DFT results

formula & symmetry & method & calculated band-gap energy [eV] \\
\hline
rhombohedral Cs$_2$HF & #166 & r2SCAN+D3(BJ) & 3.8 \\